Computed values

Crystal & Space group & Case & Functional & Remark & Density of states within about 0.4 eV of the Fermi level [states/eV per atom] \\
\hline
La$_2$Te$_5$ & P2$_1$/m & - & r2SCAN+D3(BJ) & - & 0.214 \\
Zr$_2$Zn$_3$Al$_3$ & Pmmm & Zr$_{\mathrm{Zn}}$[0] center (next to 4 Al, 4 Zn and 4 Zr), supercell of 32 atoms & BEEF-vdW & - & 0.386 \\
Ba$_2$Au$_3$Ge & Pmm2 & Pd$_{\mathrm{Au}}$ center (next to 3 Au), 4.17% Pd-doped & DFT-PBEsol & - & 0.515 \\
Y5Rh2Pt & Fmmm & neutral Y interstitial, 32-atom cell & MS-B86bl & - & 0.793 \\
CaMg$_4$Sn$_3$ & P4/mmm & Cd$_{\mathrm{Mg}}$ center, 25% Cd-doped & DFT (LDA) & - & 0.305 \\
MgHf$_2$Zr & P4mm & - & BLYP & - & 0.919 \\
HfNbCr$_4$ & F$\bar{4}$3m & Mn$_{\mathrm{Cr}}$ center, 1-in-16 replacement & vdW-DF2 & - & 0.979 \\
SrPdP & P$\bar{6}$m2 & - & rSCAN & doubtful & 0.419 \\